Crystal & Symmetry & System & Method & Remark & Result \\
\hline
gaseous OsOF & - & name: fluorooxoosmium & G0W0@ωB97X-D3(BJ)//ωB97X-D3(BJ) & not checked against measurements & ionisation energy of occupied level 1, counted from the highest, degenerate levels grouped 9.3 eV; ionisation energy of occupied level 2, counted from the highest, degenerate levels grouped 9.7 eV; ionisation energy of occupied level 3, counted from the highest, degenerate levels grouped 10.0 eV; ionisation energy of occupied level 4, counted from the highest, degenerate levels grouped 14.3 eV; ionisation energy of occupied level 5, counted from the highest, degenerate levels grouped 14.4 eV; ionisation energy of occupied level 6, counted from the highest, degenerate levels grouped 16.1 eV \\
bixbyite In2O3 & Ia-3 & C on O's site next to Ti on In's site, charge +2, spin 1/2, on the In site with 6 O at a mean 2.19 Å, about C1 symmetry, nucleus: In with 5 O at 2.09 to 2.18 Å, 3.5 Å from the atom with the most spin & r²SCAN on HSE06 geometries & - & CQ(¹¹⁵In) 298 MHz; Voronoi spin population of the atom 0.004 electrons \\
4H-SiC & P63mc & Y on Si's site, on the quasi-cubic site of Si, net spin 1 μB at charge 0 and 0 μB at charge -1 & r2SCAN & this method missed its lab check & (-1/0) thermodynamic transition level above the valence band edge 0.52 eV; (-1/0) thermodynamic transition level below the conduction band edge 2.09 eV \\
zinc monoxide (ZnO) & P63mc & WZ, [2-1-10] compression, other σij = 0 & r2SCAN & - & true compressive stress at 0.8% compression 1.00 GPa; true compressive stress at 2% compression 2.45 GPa; true compressive stress at 4% compression 4.98 GPa; true compressive stress at 6% compression 7.72 GPa; true compressive stress at 8% compression 10.7 GPa; true compressive stress at 10% compression 14.1 GPa \\
amorphous SiCN:H dielectric whose H atomic fraction is 21% (represented by Si46N32C26H28) & - & reaction Si-N + HCl → Si-Cl + H-N of one molecule with one Si-N bond, search over bonds of this kind, lowest result & r²SCAN+rVV10 & this method missed its lab check on reaction energies; the glass is a bond-switching model; this glass's gap and easiest reactions may be those of defects & energy of reaction from the separated gas molecule and glass, negative when energetically favored -1.50 eV \\
a-In-Zn-O (In:Zn = 1:3) containing an Cl_i defect & - & site mean & HISS & a learned potential made the glass; not checked against measurements; a lower hop is often missed; one hop doesn't show how mobile it is & lowest single-hop migration barrier of Cl, charge -1 1.34 eV \\
bare NiSi (010) substrate (Pnma axes, b < a, c) & - & N atom (bonded to 2 C and Zr, and to Si of the surface; one of 2 alike) of intact adsorbed Zr(NMe2)4, areal coverage of 0.44 per square nanometer & r²SCAN+rVV10 & the thin slab distorts; the surface is metastable, as it has a lower form; partly dissociated, with a bond stretched by over 18% & shortest N–C bond 1.47 Å; max. N-C bond distance 1.48 Å; nitrogen–zirconium bond length 2.44 Å; N–Si(surf) bond length 1.84 Å; height h above the top non-H atom of the adsorbate-free slab 1.9 Å \\
amorphous GaZnO_x (Ga/Zn = 1/1) & - & Zn atom (neighbours O at 1.91, 1.92, 2.11 and 2.11 Å; nearest metal Ga at 2.77 Å), non-defective cell, melt-quench realization 4 & r2SCAN & not checked against measurements; a learned potential made the glass & initial-state contribution to the Zn 1s binding energy shift from the average over Zn atoms in the defect-free film 1.06 eV \\
transition state of the gas-phase oxidative addition Rh(hfac)(CO) + HCl → RhH(hfac)Cl(CO) & - & singlet path, step 2 of 2; hfac: hexafluoroacetylacetonate & ωB97X-D3(BJ) & - & Cl–H separation for the bond that undergoes scission in the reaction 1.55 Å; Mayer bond order of the reaction's scissile Cl–H bond 0.51; Rh–Cl separation for the bond created by the reaction 2.34 Å; Mayer bond order (MBO) of the Rh–Cl bond created during the reaction 0.68; Rh–H separation for the bond created by the reaction 1.64 Å; Mayer bond order (MBO) of the Rh–H bond created during the reaction 0.52 \\
NH2 on clean Cu(110) & - & associative (non-dissociative) adsorption at 0.93 nm⁻² & vdW-DF2 & the same calculation in r2SCAN+rVV10 missed its lab check & Ead (negative values indicate attraction to the surface) -2.61 eV \\
rutile germanium(IV) oxide & - & ruthenium substituting for germanium (Ru_{Ge}), charge +1, spin 3/2, about D2h symmetry, nucleus: Ge with 6 O at 1.87 to 1.95 Å, 3.48 Å from the atom with the most spin, mean of 4 alike & DD-PBE0 on HSE06 geometries & the isotropic part lacks core polarization & isotropic hyperfine coupling A_iso of the ⁷³Ge nucleus -0.49 MHz; b(⁷³Ge) (hyperfine tensor with A∥ = a + 2b) -0.12 MHz \\
Al(Me-amd)Cl2 adsorbed on Al/Cu-terminated θ-CuAl2(101) & - & Me-amd: N,N'-dimethylacetamidinate & r²SCAN+rVV10//rev-vdW-DF2 & the same calculation in rev-vdW-DF2 missed its lab check on binding energies; some starts fell apart, so it may be short-lived & harmonic Gibbs free energy of adsorption at 10 Pa and 200 °C -0.29 eV; harmonic Gibbs free energy of adsorption at 10 Pa and 300 °C 0.02 eV; harmonic Gibbs free energy of adsorption at 10 Pa and 400 °C 0.32 eV \\
α-quartz SiO2(0001) with 9.7 geminal silanols per nm² & - & ordered monolayer of the aminosilane C22H49NSi (O-H* + R-SiMe2(NMe2) → O-SiMe2R* + HNMe2, R = octadecyl), 3.25 molecules per nm², 2 per cell & r²SCAN+rVV10 on rev-vdW-DF2 geometries & not checked against measurements & per-molecule reaction energy ΔEr (from the uncoated surface and gaseous reactant, ΔEr < 0 favorable) -1.60 eV \\
δ-ZnCl2(100) & - & reaction Zn(Me2amd)* + Cl* + H(Me2amd)(g) → Zn(Me2amd)2* + HCl(g) (Me2amd = N,N'-dimethylacetamidinate) at a top Zn atom (originally bonded to 4 Cl), 1.82 nm² cell & HSE06-D3(BJ)//r²SCAN+rVV10 & not checked against measurements; a state may be metastable & reaction energy of the ligand uptake step 0.89 eV \\
c-elemental silicon & - & substitutional nickel (Ni_{Si}), neutral charge state & r²SCAN + T-matrix & not checked against measurements; the change in the bonds probably reaches beyond the atoms calculated; rough, as its electronic state depends on the k-points; rough, as an atom is too loosely held to be harmonic & lowest resonance frequency in phonon scattering from the phase shifts, including broad resonances 1.2 THz \\
zinc telluride (ZnTe) & F-43m & molybdenum substituting for zinc (Mo_{Zn}) & r²SCAN+rVV10 & this charge state isn't settled & net atomic charge of Mo from Bader analysis, defect charge state +2 0.93 e; net atomic charge of Mo from Bader analysis, defect charge state +1 0.86 e; net atomic charge of Mo from Bader analysis, defect charge state 0 0.65 e; net atomic charge of Mo from Bader analysis, defect charge state -1 0.53 e; net atomic charge of Mo from Bader analysis, defect charge state -2 0.36 e \\
Ni(cyclo[CCHCHCHCH]) adsorbate on the Al-terminated Ni2Al3(10-11) slab & - & - & rev-vdW-DF2 & - & sum of net atomic Bader charges over the adsorbate -2.42 e; work function change upon adsorption at one adsorbate per 1.21 nm² 0.02 eV; top harmonic vibrational frequency of the adsorbed species 3141 cm^-1 \\
AlN(10-10), with one NH2 on each top Al and one H on each top N & - & C atom (in C3H10AlN2O; bonded to H, O and 2 C) of the adsorbed product of the step N-AlMe(OiPr)* + N2H4 → N-Al(OiPr)(NHNH2)* + CH4 (earlier: AlMe2(OiPr) monomer binds at N-H and loses Me as CH4), coverage 1.08 per nm² & r²SCAN ΔSCF on r²SCAN+rVV10 geometries & its lab check passed, but had no case like this; the product may have lower forms & binding energy Eb of the carbon 1s level with respect to the vacuum level of the surface without adsorbates (calibrated to one measured line) 290.90 eV \\
surface reaction AlI3(ads) → AlI2(ads) + I(ads) on Al/Ni-terminated NiAl(110) initially covered with PF3 at 3.2 per nm² & - & slab area 0.94 × 10⁻¹⁴ cm² per cell & harmonic transition-state theory on rev-vdW-DF2 & this method missed its lab check on clean surfaces' barriers; it may split as it lands; the saddle has no imaginary mode on a rigid slab; the layer rearranges into a higher form than its reference, and a lower one may exist; an earlier saddle may be higher; may be too fast, as any rise to the separated fragments isn't counted & log10 of the forward rate coefficient in s⁻¹ at 200 °C 11.7; log10 of the forward rate coefficient in s⁻¹ at 300 °C 11.8; log10 of the forward rate coefficient in s⁻¹ at 400 °C 11.8 \\
AlTi2C & P63/mmc & vacancy-assisted rhenium migration, Al-site substitutional–vacancy pair, vacancy also on the Al site & PBEsol on r²SCAN geometries & not checked against measurements; activation energies built on it missed their lab check & migration barrier within the (001) plane 0.79 eV; highest transition-state energy among the impurity hops, referenced to the ground-state impurity–vacancy complex 0.79 eV \\
monoclinic HfO2 & P21/c & Al on Hf's site next to Nb on Hf's site, charge -1, spin 1/2, about C1 symmetry, nucleus: Al with 6 O at 1.85 to 2.11 Å, part of the defect, 3.77 Å from the atom with the most spin & DD-PBE0 on HSE06 geometries & - & aluminum-27 nuclear quadrupole coupling eQV_zz/h -3.04 MHz; Voronoi spin population of the atom 0.001 electrons \\
InAl3P4 & P-43m & Ir on Al's site, an ordered alloy & r2SCAN & - & nearest-neighbour Ir–P distance, charge state +2 2.28 Å; Ir off-site displacement, q = +2 0.01 Å; nearest-neighbour Ir–P distance, charge state +1 2.30 Å; Ir off-site displacement, q = +1 0.02 Å \\
amorphous InGaO_x (In/Ga = 1/5) & - & O atom (bonded to 1 In and 2 Ga; 2.40 Å from the defect) at an O vacancy holding one H (charge +1; as H on metal; the missing O was bonded to 3 Ga; nearest metals Ga at 1.9 Å, Ga at 2.1 Å, Ga at 2.4 Å, Ga at 3.4 Å and Ga at 3.6 Å) & r2SCAN & such values missed their lab check; a learned potential made the glass; includes a lasting rearrangement of the glass & oxygen-17 quadrupolar coupling C_Q 7.03 MHz; EFG tensor asymmetry 0.85 \\
interstitial F at the NiAl(110)/N-terminated wurtzite AlN(000-1) coincidence interface & - & one solute per 0.93 nm² of interface, lattice-matched at 8:11 surface cells with a 12.4° twist, mismatch strain of 3.7% and -2.7% taken up by AlN & r2SCAN & this method missed its lab check; an idealized interface, with no sites tried inside the AlN; a lower, rearranged form on a fracture surface isn't counted; the conductor would break within itself first; includes a transfer of charge that parted faces wouldn't have & change in Griffith work of interfacial separation per solute atom (Rice-Wang, negative if embrittling), solute on the AlN fracture surface 1.05 eV; areal change in work of separation caused by the solute (negative if embrittling), solute on the AlN fracture surface 0.18 J/m2 \\